Crystal & Space group & Case & Method & Remark & ²⁷Al isotropic hyperfine coupling constant [MHz] & Axial part b of the aluminum-27 hyperfine interaction (A∥ = A$_{iso}$ + 2b) [MHz] \\
\hline
corundum (Al$_2$O$_3$) & - & hafnium substitutional on aluminum next to a germanium substitutional on aluminum, charge +1, spin 1/2, about C3 symmetry, nucleus: Al with 6 O at 1.83 to 1.98 Å, 3.4 Å from the atom with the most spin, mean of 3 alike & HSE06 & this charge is never the stable one; the isotropic part lacks core polarization & 4.95 & 0.70 \\
wurtzite AlN & P63mc & Si on Al's site next to Ti on Al's site, charge +1, spin 1/2, about C1 symmetry, nucleus: Al with 4 N at 1.88 to 1.89 Å, 3.14 Å from the atom with the most spin & PBEsol on HSE06 geometries & the isotropic part lacks core polarization & 10.8 & 0.86 \\